* In2AlN3 (P-3m1): PBEsol (remark: doubtful) mh* (harmonic average over directions) 0.664 mₑ
* ordered LiBa0.5Sr0.5Cl3 (P4/mmm): PBEsol effective mass of electrons 0.50 mₑ
* AgYS2 (R-3m): PBE compression modulus 64 GPa
* HAsTe3 (R-3): PBE+D3(BJ) average DOS within approximately ±0.2 eV of the Fermi level 0.464 states/eV per atom